Computed values

| compound | system | method | remark | result |
|---|---|---|---|---|
| initially bare Si(111), with adatoms and rest atoms (2×2), after adsorbing 5.2 Br per nm² | reaction Br(g) → Br(surface), 1.53 nm² cell | rev-vdW-DF2//r2SCAN+rVV10 | r2SCAN+rVV10 missed its lab check on metals; a rebuilt layer, which a real surface needn't reach | mean reaction energy (from zero up to this coverage) -3.43 eV |
| S/Rh(100) with 0.9 S atoms nm⁻² adsorbed on the originally clean surface | reaction S(g) → S(surface), 1.15 nm² cell | rev-vdW-DF2//r2SCAN+rVV10 | r2SCAN+rVV10 missed its lab check | mean reaction energy (from zero up to this coverage) -6.14 eV |
| (0001̄) face of 4H-SiC with one H on each top C atom, after adsorbing 12.2 H atoms per nm² | reaction H(g) → H(surface), 0.98 nm² cell | rev-vdW-DF2//r2SCAN+rVV10 | r2SCAN+rVV10 missed its lab check on metals; a rebuilt layer, which a real surface needn't reach; on the hexagonally stacked one of this polytype's two terraces | mean reaction energy (from zero up to this coverage) -2.32 eV |
| N/Ag(111) with 6.9 N atoms nm⁻² adsorbed on the originally clean surface | reaction 1/2 N2(g) → N(surface), 0.86 nm² cell | rev-vdW-DF2//r2SCAN+rVV10 | r2SCAN+rVV10 missed its lab check; a rebuilt layer, which a real surface needn't reach | mean reaction energy (from zero up to this coverage) 2.48 eV; mean reaction energy (from 4.6 per nm² up to this coverage) 2.14 eV |
| initially clean ZrN(100) after adsorption of 14.3 F atoms per nm² | reaction HF(g) → F(surface) + 1/2 H2(g), 0.84 nm² cell | rev-vdW-DF2//r2SCAN+rVV10 | not checked against measurements; a rebuilt layer, which a real surface needn't reach; the slab may be too thin | mean reaction energy (from zero up to this coverage) -1.67 eV |
| Ge(110) with one H on every top Ge atom after H→Cl exchange of 4.4 per nm² | reaction H(surface) + 1/2 Cl2(g) → Cl(surface) + 1/2 H2(g), 1.36 nm² cell | r2SCAN+rVV10 | this method missed its lab check on metals | mean reaction energy (from zero up to this coverage) -1.65 eV |
| α-quartz SiO2(10-10) with 7.6 vicinal silanols per nm², after adsorbing 4.6 HF per nm² | reaction HF(g) → HF(surface, split or whole), 1.31 nm² cell | rev-vdW-DF2//r2SCAN+rVV10 | not checked against measurements | mean reaction energy (from zero up to this coverage) -0.77 eV; mean reaction energy (from 3.1 per nm² up to this coverage) -0.84 eV |
| O/Ir(111) with 15.7 O atoms nm⁻² adsorbed on the originally clean surface | reaction O(g) → O(surface), 0.76 nm² cell | RPBE//r2SCAN+rVV10 | r2SCAN+rVV10 missed its lab check; a rebuilt layer, which a real surface needn't reach | mean reaction energy (from zero up to this coverage) -3.67 eV |